the gas-phase ligand exchange SiHF3 + SiH4 → SiH2F2 + SiH3F
functional: ωB97X-D3(BJ)
reacting Si-F bond length in reactant 1: 1.58 Å
Si-F Mayer BO (reacting bond, reactant 1): 1.16
q(Si) (Hirshfeld, reactant 1): 0.61 e
reacting Si-H bond distance in reactant 2: 1.48 Å
Mayer bond order (MBO) of the reactive Si–H bond in the second reactant: 0.96
Hirshfeld charge at the Si center of the second reactant: 0.29 e

TS for the homogeneous vapor-phase exchange of ligands that converts RuHF$_4$ and SiH$_4$ into RuH$_2$F$_3$ and SiH$_3$F, S = 1/2 pathway
functional: ωB97X-D3(BJ)
remark: spin-contaminated
bond-forming Si···F distance: 2.08 Å
Si–F Mayer bond order (forming bond): 0.33